DFT-PBE gives half-Heusler ScNiBi (biaxial ε∥ = -1.6%, (001) plane) a ρ of 8.695 g/cc, an avg. NN distance rNN of 2.687 Å, a distance from bismuth to the closest atom in its first coordination shell of 2.687 Å, a longest Bi bond length in the first coordination shell of 2.687 Å and a relative change in the (001) interplanar spacing of 1.017 %.
DFT-PBEsol gives RuCoAl2 (space group P4/mmm) (+6.75% shear strain between [110] and [001]) (remark: without LO-TO splitting) a highest phonon wavenumber at q = 0 (without LO–TO splitting) of 398 cm-1.
GFN1-xTB (tight binding) gives ordered Ga0.75Al0.25N (space group P-43m, no. 215) (biaxial ε∥ = +2%, (001) plane) a mean atomic volume of 13 Å³/atom.
r2SCAN+D3(BJ) predicts that Sn2Pt2S7Se (space group Cm, no. 8) has a unit-cell edge length a of 13.18 Å, a length of lattice vector b of 3.617 Å, a unit-cell parameter c of 12.47 Å, a ρ of 5.937 g/cc, an avg. NN distance rNN of 2.453 Å and a conventional unit cell angle β of 118.8 deg.
DFT-PBEsol gives ordered Si2.5Ge0.5Sb4 (space group Pm, no. 6) (uniaxial strain ε = +1% along [100]) a longest Sb bond length in the first coordination shell of 2.730 Å and a mean strain normal to the load axis of -0.264 %.
DFT-PBE predicts that ordered Sn0.25Si0.25Ge0.5 (space group Pmm2, no. 25) (4 GPa) has a mean atomic volume of 24 Å³/atom.
DFT-PBEsol predicts that ordered Na0.25Li1.75O (space group Cm, no. 8) has a formation energy from the elements of -1.7 eV atom⁻¹.
DFT-PBE gives a sheet of NbSe2 a mean density of states in a window of roughly ±0.2 eV centred on EF of 0.909 states/eV per atom.